Calculations on RhZn2Ga [P2_1/m] with DFT (r2SCAN) yield an average distance d_avg from Zn to the 11 nearest atoms of 2.694 angstrom.